Compound  Symmetry  Theory  Result
Cd5SSeTe3  P1, #1  PET-OMAD-S (machine-learned potential)  polycrystalline shear modulus in the Voigt-Reuss-Hill approximation 14.07 GPa; Young's modulus (Voigt–Reuss–Hill average) 38.25 GPa; maximum zone-centre vibrational frequency of the computational cell 258.1 1/cm; Cd5STe4–Cd5SSe4 mixing energy (I-4 endmembers as reference) 4.450 meV atom⁻¹; Poisson's ratio (Hill) 0.359; polycrystalline longitudinal elastic wave velocity v_l 3.357 km s⁻¹
TiIrRhGa  I-4m2  PET-OMAD-S (machine-learned potential)  polycrystalline shear modulus in the Voigt-Reuss-Hill approximation 94.39 GPa; Young's modulus (Voigt–Reuss–Hill average) 247.2 GPa; elastic constant C11 314.6 GPa; elastic constant C12 160.4 GPa; elastic constant C13 175.9 GPa; elastic constant C33 290.1 GPa
Hf4ZrS6Se4  P3m1  PET-MAD-S 1.6+D3(BJ) (machine-learned potential)  polycrystalline shear modulus in the Voigt-Reuss-Hill approximation 22.89 GPa; Young's modulus (Voigt–Reuss–Hill average) 56.61 GPa; elastic constant C11 130.2 GPa; elastic constant C12 25.27 GPa; elastic constant C13 9.46 GPa; elastic constant C33 36.56 GPa
ordered Hf0.5Zr1.5Pt  P4mm, #99  PET-OMat-S (machine-learned potential)  polycrystalline shear modulus in the Voigt-Reuss-Hill approximation 50.19 GPa; Young's modulus (Voigt–Reuss–Hill average) 134.5 GPa; elastic constant C11 218.8 GPa; elastic constant C12 121.7 GPa; elastic constant C13 112.4 GPa; elastic constant C33 154.0 GPa
Rh7Al  Fm-3m  PET-OMat-S (machine-learned potential)  polycrystalline shear modulus in the Voigt-Reuss-Hill approximation 122.3 GPa; Young's modulus (Voigt–Reuss–Hill average) 311.2 GPa; elastic constant C11 340.0 GPa; elastic constant C12 171.1 GPa; elastic constant C44 156.9 GPa; Poisson's ratio (Hill) 0.272
Cs2AgAuCd2Se4  C2/m  SevenNet-0 (machine-learned potential)  polycrystalline shear modulus in the Voigt-Reuss-Hill approximation 4.85 GPa; Young's modulus (Voigt–Reuss–Hill average) 12.85 GPa; maximum zone-centre vibrational frequency of the computational cell 210.4 1/cm; CsAuCdSe2–CsAgCdSe2 mixing energy (Cmme endmembers as reference) 0.190 meV atom⁻¹; Poisson's ratio (Hill) 0.325; polycrystalline longitudinal elastic wave velocity v_l 1.839 km s⁻¹
rock-salt lanthanum arsenide  Fm-3m, #225  GGA-PBEsol  polycrystalline shear modulus in the Voigt-Reuss-Hill approximation 41.56 GPa; Young's modulus (Voigt–Reuss–Hill average) 104.4 GPa; elastic constant C11 168.0 GPa; elastic constant C12 23.00 GPa; elastic constant C44 28.13 GPa; maximum zone-centre vibrational frequency of the computational cell 153.6 1/cm
Cd2Hg2Se3Te  P3m1, #156  Stillinger-Weber (force field)  polycrystalline shear modulus in the Voigt-Reuss-Hill approximation 21.21 GPa; Young's modulus (Voigt–Reuss–Hill average) 55.59 GPa; elastic constant C11 77.78 GPa; elastic constant C12 35.52 GPa; elastic constant C13 32.30 GPa; elastic constant C33 83.64 GPa
BrFr4I5K2  C2/m, #12  GGA-PBEsol  polycrystalline shear modulus in the Voigt-Reuss-Hill approximation 4.82 GPa; Young's modulus (Voigt–Reuss–Hill average) 12.56 GPa; maximum zone-centre vibrational frequency of the computational cell 107.7 1/cm; Fr2KI3–Fr2KBr3 mixing energy (P-3m1 endmembers as reference) 1.529 meV atom⁻¹; Poisson's ratio (Hill) 0.304; polycrystalline longitudinal elastic wave velocity v_l 1.945 km s⁻¹
Al6O12Te  R-3, #148  SevenNet-l3i5 (machine-learned potential)  polycrystalline shear modulus in the Voigt-Reuss-Hill approximation 103.0 GPa; Young's modulus (Voigt–Reuss–Hill average) 263.6 GPa; elastic constant C11 335.6 GPa; elastic constant C12 113.1 GPa; elastic constant C13 148.0 GPa; elastic constant C33 302.6 GPa
AgGaY  P-6m2, #187  PET-OMAD-S (machine-learned potential)  polycrystalline shear modulus in the Voigt-Reuss-Hill approximation 39.87 GPa; Young's modulus (Voigt–Reuss–Hill average) 102.0 GPa; elastic constant C11 157.9 GPa; elastic constant C12 59.50 GPa; elastic constant C13 45.84 GPa; elastic constant C33 98.63 GPa
C3SiW4  Fmm2, #42  PET-MAD-S 1.6 (machine-learned potential)  polycrystalline shear modulus in the Voigt-Reuss-Hill approximation 168.7 GPa; Young's modulus (Voigt–Reuss–Hill average) 430.8 GPa; maximum zone-centre vibrational frequency of the computational cell 574.7 1/cm; WC–WSi mixing energy (P-6m2 endmembers as reference) 311.1 meV atom⁻¹; Poisson's ratio (Hill) 0.277; polycrystalline longitudinal elastic wave velocity v_l 6.210 km s⁻¹
CdHgMgSe4Zn  Pm, #6  MACE-MPA-0 (machine-learned potential)  polycrystalline shear modulus in the Voigt-Reuss-Hill approximation 16.14 GPa; Young's modulus (Voigt–Reuss–Hill average) 43.13 GPa; Poisson's ratio (Hill) 0.336; polycrystalline longitudinal elastic wave velocity v_l 3.496 km s⁻¹; polycrystalline transverse sound velocity 1.738 km s⁻¹; elastic-constant Debye temperature T_D 191.4 K
ordered IrGa0.5Al0.5  P4/mmm, #123  PET-OMAD-S (machine-learned potential)  polycrystalline shear modulus in the Voigt-Reuss-Hill approximation 89.38 GPa; Young's modulus (Voigt–Reuss–Hill average) 236.8 GPa; elastic constant C11 313.6 GPa; elastic constant C12 180.9 GPa; elastic constant C13 180.4 GPa; elastic constant C33 314.3 GPa
CdHg4S3Te2  Cm, #8  GGA-PBEsol  polycrystalline shear modulus in the Voigt-Reuss-Hill approximation 14.68 GPa; Young's modulus (Voigt–Reuss–Hill average) 40.16 GPa; maximum zone-centre vibrational frequency of the computational cell 273.9 1/cm; Poisson's ratio (Hill) 0.368; polycrystalline longitudinal elastic wave velocity v_l 3.090 km s⁻¹; polycrystalline transverse sound velocity 1.413 km s⁻¹
SiGe13  I-4m2  PET-OMat-S (machine-learned potential)  polycrystalline shear modulus in the Voigt-Reuss-Hill approximation 43.55 GPa; Young's modulus (Voigt–Reuss–Hill average) 104.3 GPa; elastic constant C11 122.1 GPa; elastic constant C12 14.25 GPa; elastic constant C13 36.49 GPa; elastic constant C33 99.03 GPa